1. VWN2 (space group Imm2), (100) slab, slab thickness = 7.0 Å: BLYP electronic density of states near the Fermi level (within about 0.2 eV) 0.539 states/eV per atom